{"formula": "the reaction CH2C(CH2)CH2O* + O* → CH2C(CH2)CHO* + OH* on Ru(0001)", "xc": "RPBE//rev-vdW-DF2", "remark": "not checked against measurements", "reaction energy for separately adsorbed reactants and products [eV]": 0.23}